Simulation summary

Q: What does PBE0-D3(BJ)/SMD//B3LYP-D4 give for B-O bond cleavage of B(OH)F-OSi(OH)3 (borosilicate glass cluster) by two HF in aqueous solution (3 more waters included explicitly, 1 mol dm⁻³ etchant with its components already associated, proceeds associatively, not by the lowest path found) (remark: this method missed its lab check)?
A: The Gibbs free energy barrier at 25 °C (largest rise from the reactants or any preceding minimum) is 46.8 kJ mol⁻¹.

Q: What does ωB97M-V/SMD//B3LYP-D4 give for HF2⁻-induced rupture of the Ge–Ge bond in the model germanium cluster Ge(OH)3-GeH3 in water with NH4⁺ present (with 3 additional explicit waters, etchant as a preformed complex at 1 M, direct adduct-free alternative to the lowest pathway located) (remark: this method missed its lab check; ωB97M-V's barriers for Ge and SiGe are far above those from measured etch rates)?
A: The Gibbs free energy barrier at 25 °C (largest rise from the reactants or any preceding minimum) is 151.0 kJ mol⁻¹.

Task: estimate the r2SCAN-D4/SMD//B3LYP-D4 result for Si–O bond cleavage in the silicon oxynitride cluster model Si(OH)3-OSi(NH2)3 by OH⁻ in aqueous solution (plus 3 explicit H2O, etchant conc. 1 M, proceeding associatively) (remark: this method missed its lab check).
Answer: Gibbs free energy barrier at 25 °C (largest rise from the reactants or any preceding minimum) 61.9 kJ mol⁻¹ and log10(k_Eyring/s⁻¹) per bond at 25 °C with 1 mol/L etchant 2.0

Q: What does r2SCAN-D4/SMD//B3LYP-D4 give for the aqueous reaction Si(OH)3-OH + H3PO4 (Si-O bond cleavage) (+1 explicit H₂O, etchant 1 mol/L, alternative associative pathway (not the lowest-barrier one found)) (remark: this method missed its lab check)?
A: The Gibbs free energy barrier at 25 °C (largest rise from the reactants or any preceding minimum) is 49.7 kJ mol⁻¹.

Q: What does ωB97M-V/SMD//B3LYP-D4 give for the aqueous cleavage of the Si-Si bond of Si(OH)3-Si(SiH3)2GeH3 (a cluster model of SiGe) by F⁻ (3 further explicit waters, etchant at 1 mol/L, associative path) (remark: this method missed its lab check)?
A: The Gibbs free energy barrier at 25 °C (largest rise from the reactants or any preceding minimum) is 36.5 kJ mol⁻¹, the log10(k_Eyring/s⁻¹) per bond at 25 °C with 1 mol/L etchant is 6.4 and the log10 of the dilute-limit bimolecular TST rate constant per bond in M⁻¹ s⁻¹ at 25 °C is 6.4.

Q: What does PBE0-D3(BJ)/SMD//B3LYP-D4 give for Ge-O bond breaking by H3PO4(aq) in GeO2 modeled as a Ge(OH)3-OGe(OH)3 cluster (plus 3 explicit H2O, etchant conc. 1 M, proceeding associatively on a path other than the lowest found) (remark: this method missed its lab check)?
A: The Gibbs free energy barrier at 25 °C (largest rise from the reactants or any preceding minimum) is 36.9 kJ mol⁻¹.

Q: What does ωB97M-V/C-PCM//B3LYP-D4 give for Hf–O bond scission in Hf(OH)3-OHf(OH)3, a molecular model of HfO2, via acidic hydrolysis with H3O⁺ in water (6 extra explicit H2O, [etchant] = 1 M, hydrolysis pathway) (remark: this method missed its lab check; the metal has fewer neighbors than in many solids, so may react far more easily than its film; the metal may hold too few waters; ωB97M-V's barriers on metals are below measured ones; forms with a further bridge, which can be much lower, were left out)?
A: The Gibbs free energy barrier at 25 °C (largest rise from the reactants or any preceding minimum) is 80.7 kJ mol⁻¹ and the log10(k_Eyring/s⁻¹) per bond at 25 °C with 1 mol/L etchant is -1.4.

Task: estimate the r2SCAN-D4/SMD//B3LYP-D4 result for the aqueous cleavage of the Sn-O bond of SnF3-OSi(OH)3 (a cluster model of a silicate of Sn) by H2O2 (keeping its O-O bond) (3 further explicit waters, etchant at 1 mol/L, a path on which the metal first binds the new group) (remark: this method missed its lab check; the metal has fewer neighbors than in many solids, so may react far more easily than its film; the metal may hold too few waters; ωB97M-V's barriers on metals are below measured ones; forms with a further bridge, which can be much lower, were left out).
Answer: Gibbs free energy barrier at 25 °C (largest rise from the reactants or any preceding minimum) 57.4 kJ mol⁻¹ and log10(k_Eyring/s⁻¹) per bond at 25 °C with 1 mol/L etchant 2.7

Q: What does ωB97M-V/SMD//B3LYP-D4 give for the Si(OH)3-NHSi(OH)3 + NH4⁺/HF2⁻ reaction in water (Si–N cleavage, silicon nitride cluster model) (3 additional explicit water molecules, 1 M preassociated etchant, associative pathway) (remark: this method missed its lab check; ωB97M-V's Si-N barriers are far below those from measured etch rates)?
A: The Gibbs free energy barrier at 25 °C (largest rise from the reactants or any preceding minimum) is 48.7 kJ mol⁻¹ and the common logarithm of the transition-state theory (TST) rate per bond per second with 1 molar pre-associated etchant at 25 °C is 4.3.

Q: What does r2SCAN-D4/SMD//B3LYP-D4 give for the aqueous cleavage of the Si-C bond of SiF3-CH2F (a cluster model of a low-k film, as made or after a plasma) by F⁻ (3 further explicit waters, etchant at 1 mol/L, an alternative to the lowest path found, associative path) (remark: this method missed its lab check; rough, as a constrained structure stands in for a saddle)?
A: The Gibbs free energy barrier at 25 °C (largest rise from the reactants or any preceding minimum) is 112.8 kJ mol⁻¹.

Q: What does ωB97M-V/SMD//B3LYP-D4 give for the aqueous cleavage of the Si-N bond of Si(NH2)3-NH2 (a cluster model of silicon nitride) by HF2⁻ (1 further explicit water, etchant at 1 mol/L, an alternative to the lowest path found, associative path) (remark: this method missed its lab check; with so few waters the barrier may be far off; ωB97M-V's Si-N barriers are far below those from measured etch rates)?
A: The Gibbs free energy barrier at 25 °C (largest rise from the reactants or any preceding minimum) is 57.7 kJ mol⁻¹.

Task: estimate the r2SCAN-D4/SMD//B3LYP-D4 result for the aqueous cleavage of the Sn-O bond of Sn(CH3)(OH)2-OSn(OH)2CH3 (a cluster model of a tin-oxo resist) by H3PO4 (3 further explicit waters, etchant at 1 mol/L, a path on which the metal first binds the new group) (remark: this method missed its lab check; a deeper minimum may come first, from which it would be higher; rough, as its top isn't a saddle; the metal has fewer neighbors than in many solids, so may react far more easily than its film; the metal may hold too few waters; ωB97M-V's barriers on metals are below measured ones; forms with a further bridge, which can be much lower, were left out).
Answer: Gibbs free energy barrier at 25 °C (largest rise from the reactants or any preceding minimum) 30.9 kJ mol⁻¹ and log10(k_Eyring/s⁻¹) per bond at 25 °C with 1 mol/L etchant 7.4